Simulation summary

At the GGA-PBEsol level, Moᵢ in cubic BAs in F4̄3m, cubic (neutral) (remark: from a small supercell, whose images affect the defect strongly; the force constants are rough) shows a k_stretch(Mo–B) for the 4 nearest B atoms of 6.5 eV/Å² and a k_stretch(Mo–As) for the 6 nearest As atoms of 8.8 eV/Å².